## tetragonal CoIn2Sc3 (space group P4/mmm), (110) slab, 4.5 Å film
r2SCAN results
magnetization M: 0.02 μ_B/atom

## Ni2V2O7 (space group C2/m)
r2SCAN results
magnetization M: 0.36 μ_B/atom

## rhombohedral AuNiPd2 (space group R-3m), (11-20) slab, 8.3 Å film
r2SCAN results
magnetization M: 0.40 μ_B/atom

## cubic Fe2InNb (space group Fm-3m), (110) slab, 6.4 Å film
HSE06 results
magnetization M: 1.24 μ_B/atom

## SrIr2O6 (space group P-31m)
rev-vdW-DF2 results
magnetization M: 0.20 μ_B/atom

## NdIrP (space group I41md)
PBEsol results
magnetization M: 1.05 μ_B/atom

## orthorhombic CoNi5Pt6 (space group Cmmm), (010) slab, 11.4 Å film
r2SCAN results
magnetization M: 0.75 μ_B/atom

## Hf2CrN3 (space group Immm), (001) surface, 9.2 Å film
HSE12s results
magnetization M: 0.59 μ_B/atom

## Ti2V2C3 (space group C2/m), (001) surface, 14.8 Å film
PBEsol results
magnetization M: 0.09 μ_B/atom

## monoclinic BrCaEuP (space group P2/m)
PBEsol+SOC results
magnetization M: 1.73 μ_B/atom

## tetragonal Co5CuGa4 (space group P4/mmm)
BEEF-vdW results
magnetization M: 0.10 μ_B/atom

## orthorhombic BaO5RhSr2 (space group Immm), (100) slab, 5.7 Å film
HSE06 results
magnetization M: 0.19 μ_B/atom

## wolframite-type nickel(II) molybdate (space group P2/c), (001) slab, 7.3 Å film
PBEsol results
remark: not the ground state
magnetization M: 0.33 μ_B/atom

## GdPd2In (space group Fm-3m), (110) surface, 7.1 Å film
PBEsol results
magnetization M: 1.79 μ_B/atom

## orthorhombic S4SnV (space group Pmn21), 2D form, 2 layers
r2SCAN+rVV10 results
magnetization M: 0.17 μ_B/atom

## monoclinic Fe3Si4 (space group C2/m), (010) slab, 3.6 Å film
r2SCAN results
magnetization M: 1.11 μ_B/atom